According to GGA-PBEsol, Th2SnO2 [I4/mmm] has a formation energy of -2.59 eV per atom.